First-principles data

compound  symmetry  system  method  remark  result
moly disilicide (MoSi₂)  I4/mmm  (001) cleavage through a layer of substitutional Sc on Mo sites, C11b structure, 2.44 Sc per nm² or 1 per 4 primitive cells of the plane, charge-neutral cell, cleaved between atomic planes 1.33 Å apart, Si-terminated on both sides  DFT (r2SCAN)  not checked against measurements  rigid ΔW_sep per Sc atom (doped minus pure crystal) -1.17 eV; critical cleavage stress σ_c for rigid separation 32.5 GPa; relative change in peak traction with respect to the pure crystal -8.1 %
metallic rhodium (Rh)  Fm3̄m  (111) cleavage through a layer of substitutional Sc on Rh sites, 4.0 Sc atoms/nm² (1 per 4 primitive surface cells), charge-neutral supercell, cleaved between atomic layers 2.19 Å apart  PBEsol on rescaled r²SCAN geometries  not checked against measurements; may be of another magnetic state  rigid ΔW_sep per Sc atom (doped minus pure crystal) -0.20 eV; ideal cleavage strength (rigid separation, estimated at the opening where the r2SCAN stress peaks) 34.7 GPa; relative shift of the maximum traction from the pure-crystal value, estimated at the opening of maximum traction in r2SCAN -8.2 %